First-principles data

Q: What does r²SCAN give for CaAu2Ga2 in P4/nmm?
A: The width of the hyperbolic region is 0.00 eV and the avg. Im ε<sub>inter</sub> for λ from 800 to 2500 nm is 45.

Q: What does r²SCAN give for LiLaTl<sub>2</sub> in Fm-3m, No. 225?
A: The unscreened Drude plasma frequency ħω_p is 4.95 eV, the lowest-energy plasmon is 10.87 eV, the −Re(ε)/Im(ε) at a wavelength of 633 nm is 0.55, the absorptance averaged over the solar spectrum in the opaque limit is 34 %, the light transmittance τ<sub>v</sub> of a 10 nm layer is 28 % and the avg. Im ε<sub>inter</sub> for λ from 800 to 2500 nm is 37.

Task: estimate the r²SCAN result for antiperovskite SrPt<sub>3</sub>P.
Answer: average Bader charge of Sr 1.44 e, average Bader charge of Pt -0.48 e and average Bader charge of P 0.01 e

Q: What does r²SCAN give for Ca<sub>4</sub>Mg<sub>3</sub>Ag in P4/mmm, No. 123?
A: The (ρλ)_max (worst transport axis) is 13.8 ×10⁻¹⁶ Ω m².